First-principles data

rev-vdW-DF2 predicts that dmpd adsorbed on Ru(10-11) (dmpd: 2,4-dimethylpentadienyl) has a Bader charge on the adsorbate (net) of -0.64 e, a work function change upon adsorption at one adsorbate per 0.93 nm² of -1.17 eV and a highest adsorbate normal-mode frequency (harmonic approximation) of 3051 cm-1.